DFT results

Formula	Case	Method	Remark	log10 of the net rate per site in s⁻¹ at 150 °C, ignoring competing reactions	log10 of the net rate per site in s⁻¹ at 250 °C, ignoring competing reactions	log10 of the net rate per site in s⁻¹ at 350 °C, ignoring competing reactions
amorphous HfO2 with 6.7 OH/nm²	reaction [C3H4F3S]* + HfCl4 → Cl* + [C3H4F3S]HfCl3 at a full inhibitor layer of CF3C2H4SH (bound by CF3C2H4SH + OH* → C3H4SF3* + H2O; 3.3 per nm²), surface cell area 1.19 nm², p = 10 Pa	transition-state theory on r2SCAN+rVV10	not checked against measurements; from a constrained structure, not a true saddle; in the adsorbed product the ligand only bridges to the surface; one patch of a glass that a learned potential made; the constraint may raise the top; the products lie above the transition state; the separated products may be too high; with estimated vibrations	2.3	2.9	2.3